Computed values

According to RPBE, a single Ir adatom on Pt(100) (remark: the same calculation in r2SCAN+rVV10 missed its lab check on barriers; functionals disagree on its spin) has a lowest hopping diffusion barrier of 1.280 eV and an exchange diffusion barrier with a surface atom of 0.151 eV.